formula	space group	case	theory	remark	result
Re	P63/mmc	Rh migration by the vacancy mechanism, on Re's site, paired with a vacancy of Re	RPBE on r2SCAN geometries	the same calculation in r2SCAN missed its lab check on differences between solutes	activation energy for diffusion including vacancy formation, thermal equilibrium vacancies 5.00 eV; activation energy of diffusion at a fixed vacancy concentration 1.87 eV
NiSi2	Fm-3m	antimony diffusion via vacancies, Si sublattice, paired with V_Si, rich limits at the elemental references or the onset of spontaneous vacancy formation, other compounds not considered	optB86b-vdW on r2SCAN geometries	the same calculation in r2SCAN missed its lab check; an upper bound; diffusion in real samples may be far faster	activation energy of diffusion with equilibrium vacancies, Ni-rich 0.73 eV; activation energy of diffusion with equilibrium vacancies, Si-rich 1.22 eV
OsAl	Pm-3m	scandium diffusion via vacancies, Al sublattice, paired with V_Al, rich limits at the elemental references or the onset of spontaneous vacancy formation, other compounds not considered	optB86b-vdW on r2SCAN geometries	the same calculation in r2SCAN missed its lab check; an upper bound; diffusion in real samples may be far faster	activation energy of diffusion with equilibrium vacancies, Os-rich 5.81 eV; activation energy of diffusion with equilibrium vacancies, Al-rich 6.54 eV
Ru2Al3	I4/mmm	tin diffusion via vacancies, Al sublattice, paired with V_Al, rich limits at the elemental references or the onset of spontaneous vacancy formation, other compounds not considered	RPBE on r2SCAN geometries	the same calculation in r2SCAN missed its lab check; an upper bound; diffusion in real samples may be far faster	activation energy of diffusion with equilibrium vacancies, Ru-rich 2.81 eV; activation energy of diffusion with equilibrium vacancies, Al-rich 3.93 eV
Ir	Fm-3m	Y migration by the vacancy mechanism, on Ir's site, paired with a vacancy of Ir	r2SCAN meta-GGA	this method missed its lab check on differences between solutes	activation energy for diffusion including vacancy formation, thermal equilibrium vacancies 3.69 eV; activation energy of diffusion at a fixed vacancy concentration 2.03 eV
AuAl2	Fm-3m	platinum diffusion via vacancies, Pt_Al + V_Al start, lowest-energy pair with Pt on the Au site, rich limits from the elemental phases or spontaneous vacancy formation, competing phases ignored	r2SCAN meta-GGA	this method missed its lab check; diffusion in real samples may be far faster	activation energy of diffusion with equilibrium vacancies, Au-rich 1.79 eV; activation energy of diffusion with equilibrium vacancies, Al-rich 2.52 eV
TiAlN2	I4_1/amd	palladium diffusion via vacancies, ordered alloy, substitutional on the N site, paired with a N vacancy	r2SCAN meta-GGA	this method missed its lab check; diffusion in real samples may be far faster	Q with thermal equilibrium vacancies (relative to N2) 6.82 eV
Ag	Fm-3m	iridium diffusion via vacancies, on the Ag sublattice, in a pair with one Ag vacancy	RPBE on r2SCAN geometries	the same calculation in r2SCAN missed its lab check on differences between solutes	activation energy for diffusion including vacancy formation, thermal equilibrium vacancies 2.02 eV; activation energy of diffusion at a fixed vacancy concentration 1.38 eV
Ni3Si	Pm-3m	Mg migration by the vacancy mechanism, on Ni's site, paired with a vacancy of Ni, rich limits set by the pure elements or spontaneous vacancies, ignoring other compounds	RPBE on r2SCAN geometries	the same calculation in r2SCAN missed its lab check; an upper bound; diffusion in real samples may be far faster	activation energy of diffusion with equilibrium vacancies, Ni-rich 2.21 eV; activation energy of diffusion with equilibrium vacancies, Si-rich 1.64 eV
V2N	P-31m	silver diffusion via vacancies, substitutional on the V site, paired with a V vacancy, chemical potentials limited by the elemental phases or spontaneous vacancy formation, competing compounds neglected	PBEsol on r2SCAN geometries	the same calculation in r2SCAN missed its lab check; diffusion in real samples may be far faster	activation energy of diffusion with equilibrium vacancies, V-rich 5.30 eV; activation energy of diffusion with equilibrium vacancies, N-rich 3.61 eV
TiSi	Pnma	Ni migration by the vacancy mechanism, on Si's site, paired with a vacancy of Si, axes b < c < a, rich limits set by the pure elements or spontaneous vacancies, ignoring other compounds	r2SCAN meta-GGA	this method missed its lab check; an upper bound; diffusion in real samples may be far faster	activation energy of diffusion with equilibrium vacancies, Ti-rich 3.98 eV; activation energy of diffusion with equilibrium vacancies, Si-rich 5.59 eV
Nb4N3	I4/mmm	potassium diffusion via vacancies, Nb sublattice, paired with V_Nb, rich limits at the elemental references or the onset of spontaneous vacancy formation, other compounds not considered	optB86b-vdW on r2SCAN geometries	the same calculation in r2SCAN missed its lab check; diffusion in real samples may be far faster	activation energy of diffusion with equilibrium vacancies, Nb-rich 5.42 eV; activation energy of diffusion with equilibrium vacancies, N-rich 3.41 eV